{"compound": "Ag8 Al7 B1 O32 Zn16", "space_group": "I-42m", "method": "r2SCANh", "calculated electronic band gap Eg with SOC included [eV]": 1.58, "ρ [g/cm3]": 5.76, "E_compound − E_competing phases [meV per atom]": 87}